Computed values

Q: What does DFT-PBEsol give for the FeCoNi (100) surface in No. 12 (slab thickness = 6.0 Å)?
A: The magnetization M is 1.68 μB per atom.

Task: estimate the DFT-PBEsol result for the B2 CoFe (110) surface in No. 221 (slab thickness = 7.9 Å).
Answer: magnetization M 2.22 μB per atom

Q: What does DFT-r2SCAN give for the (001) surface of Fe2As (diiron arsenide) in No. 129 (slab thickness = 17.3 Å)?
A: The magnetization M is 1.65 μB per atom.

Q: What does DFT-PBE give for HfVS4 in No. 10?
A: The magnetization M is 0.17 μB per atom.